Calculated properties

Crystal & Space group & System & Theory & Result \\
\hline
Y2Pt6P & R-3m & - & GGA-PBEsol & formation energy -1.04 eV atom⁻¹ \\
ReOF$_{2}$ & C2/m & nanosheet, 2-layer-thick film & rVV10 & density of states N(E) averaged over approximately E$_{F}$ ± 0.2 eV 0.239 states/eV per atom \\
CdPbS$_{2}$ & P4/mmm & - & r2SCAN+rVV10 & density of states N(E) averaged over approximately E$_{F}$ ± 0.4 eV 0.113 states/eV per atom; excess enthalpy over a mechanical mixture of Fm-3m PbS and Fm-3m CdS 80.73 meV/atom \\
BaH$_{4}$O$_{2}$Br$_{2}$ & C2/c & neutral vacant hydrogen site (site 2 of 2), supercell size: 36 atoms, reference: pure elements & GGA-PBEsol & formation enthalpy 2.74 eV \\
Sn$_{2}$GeC & P-4m2 & - & r2SCAN meta-GGA & volume per atom 21.9 Å³/atom \\
TiMoCu & P4/nmm & (100) surface, 4.7 Å film & EAM (force field) & E$_{surf}$ 1.96 J/m² \\
Zr$_{3}$Ga$_{5}$ & Cmcm & gallium-site aluminum (site 1 of 3), 1-in-20 replacement & r2SCAN+SOC & density of states N(E) averaged over approximately E$_{F}$ ± 0.4 eV 0.348 states/eV per atom \\
TiNb2Ga4 & I4/mmm & - & r2SCAN meta-GGA & cell parameter a 6.487 Å; c-axis length 5.535 Å \\